Calculated properties

DFT-PBE predicts that tetragonal TiHfPbSrO₆ (I4̄, No. 82) has a mass density of 7.775 g/cm^3, an average distance from each atom to its closest neighbor of 2.130 Å, a cell length a of 5.690 Å, a lattice constant c of 8.142 Å, an average distance from Sr to its 12 nearest neighbors of 2.862 Å and an average distance from Pb to its 12 nearest neighbors of 2.863 Å.